When the (110) facet of Hg2SeTe (Pmn21, No. 31) (t_film = 12.0 Å) is calculated with r²SCAN, the electron affinity (EA) is 4.22 eV. We ran GGA-PBEsol on the (11-20) facet of Ga4NP3 (P3m1, No. 156) (t_film = 3.7 Å) and found that its electron affinity (EA) is 3.49 eV. When the (100) surface of SiSn (Pnnm) (12.0 Å film, hydrogen-capped) is calculated with r²SCAN, the electron affinity (EA) is 3.56 eV. We ran HSE on the (101) facet of scheelite-type LuVO4 (I41/a, No. 88) (t_film = 4.5 Å) and found that its electron affinity (EA) is 2.88 eV. We ran GGA-PBEsol on the (100) facet of Ag2CdSiS4 (I-42m, No. 121) (t_film = 5.5 Å) and found that its electron affinity (EA) is 3.56 eV. When the (010) facet of SrBiO2Cl (P21/m, No. 11) (t_film = 4.2 Å) is calculated with r²SCAN, the electron affinity (EA) is 2.49 eV. We ran r²SCAN on the (010) facet of Mg2CdTe3 (Cc, No. 9) (t_film = 20.5 Å) and found that its electron affinity (EA) is 3.47 eV. When a freestanding sheet of SnP2O6F2 (P-3, No. 147) (1L) is calculated with HSEsol, the electron affinity (EA) is 3.21 eV. When the (100) surface of InGa4As2Sb3 (I-4m2) (8.5 Å film) is calculated with HISS, the electron affinity (EA) is 3.95 eV. When a freestanding sheet of InGeTe3 (P-31m, No. 162) (1L) is calculated with r²SCAN, the electron affinity (EA) is 4.23 eV. We ran r²SCAN on the (010) facet of Sr2Zn3O5 (Immm, No. 71) (t_film = 4.2 Å) and found that its electron affinity (EA) is 2.69 eV. When the (010) surface of PbSn2Te3 (Immm) (15.9 Å film) is calculated with r²SCAN, the electron affinity (EA) is 3.69 eV.